## AgNi2CoO6 in C2/m, No. 12
r²SCAN+U+rVV10 results
crystal density: 5.70 g/cc
formation energy with respect to competing phases: 84 meV per atom